CH$_3$OH* → CH$_3$* + OH* elementary step on rhodium (111) with 1.3 acac ligands per square nanometre, 1.57 nm² cell, acac: acetylacetonate / harmonic transition-state theory on RPBE//rev-vdW-DF2 / log10 of the forward rate constant in s⁻¹ (200 °C): -8.2 / log10 of the forward rate constant in s⁻¹ (300 °C): -4.4 / log10 of the forward rate constant in s⁻¹ (400 °C): -1.8 / log10 of the backward rate constant in s⁻¹ (300 °C, per site at unit coverages): -3.2 / log10 of the reaction probability per collision from the gas (300 °C, if the layer doesn't block it): -21.1
amorphous InGaZnO$_4$ bearing 6.9 OH groups per square nanometer, surface In atom (bonded to 5 O, and to O of the adsorbate; 1.2 Å below the adsorbate-free surface's top heavy atom) beside the adsorbed product of the step O-Sn(OMe)3* + H2O → O-Sn(OH)(OMe)2* + MeOH (earlier: Sn(OMe)4 monomer binds at O-H and loses OMe as MeOH), adsorbate coverage of 0.86 per nm² / HSE06 ΔSCF on r2SCAN+rVV10 geometries (remark: its lab check passed, but had no case like this; one small patch, and a learned potential made the glass; the surface is metastable, as it has a lower form; the product may have lower forms) / core-level In 3d5/2 binding-energy shift (relative to the substrate's own line): 0.55 eV
the reaction Al(C2H5)3Cl* + NiCl* → Al(C2H5)2Cl* + Ni(C2H5)Cl* on Al-terminated NiAl(100) / rev-vdW-DF2 (remark: the saddle is only one stage's, and another may be higher; DFT didn't follow the whole path) / Al-C distance in the transition state (breaking bond): 2.94 Å / C-Ni distance in the transition state (forming bond): 2.11 Å / magnitude of the transition state's imaginary frequency (rigid slab): 43 cm-1 / net Bader charge on the adsorbate in the transition state: -2.56 e / zero-point correction to the forward barrier: -0.03 eV
Sr+Ge co-substituted rocksalt AlN (cation-site fractions: 4.17% Sr, 4.17% Ge), fully relaxed, single Al$_{44}$Sr$_2$Ge$_2$N$_{48}$ SQS / r2SCAN meta-GGA (remark: the same calculation in r2SCAN+rVV10 missed its lab check) / energy relative to the wurtzite phase: 462.3 meV per formula unit